Simulation summary

Calculations on BeZnO$_2$ (space group Pmn2$_1$) with DFT (PBE) yield an average volume per atom of 9 Å³/atom.